At the r2SCAN+rVV10 level, orthorhombic KIO2Cl2 [Cmcm, #63] shows a hole mass (along b) of 2.3 m_e, a hole mass (along a) of 4.7 m_e and a hole mass (along c) of 31 m_e.
According to r2SCAN meta-GGA, Li4InTaO6 [C2] has a hole mass (at 14° from the normal to the ab plane) of 1.9 m_e, a hole mass (along b) of 2.5 m_e and a hole mass (at 14° from a) of 3.2 m_e.
At the r2SCAN meta-GGA level, tetragonal CaBiO2At [I4mm, #107] shows a hole mass (in the ab plane) of 0.42 m_e.
According to r2SCAN+rVV10, monoclinic CuPdBr6 [C2/m, #12] has a hole mass (along [101]) of 2.1 m_e, a hole mass (at 2° from [10−1]) of 5.7 m_e and a hole mass (along b) of 8.4 m_e.